Computed values

r2SCAN predicts that La2IrPdAu intermetallic (P4/nmm, tetragonal) has a second-order elastic constant C11 of 117 GPa, a second-order elastic constant C12 of 76.9 GPa, a second-order elastic constant C13 of 64.7 GPa, a second-order elastic constant C33 of 148 GPa, a second-order elastic constant C44 of 27.6 GPa and a second-order elastic constant C66 of 44.8 GPa. r2SCAN+rVV10 predicts that the potassium gold titanium selenide KAu3TiSe4 (P-43m, cubic) has a theoretical energy band gap of 0.24 eV.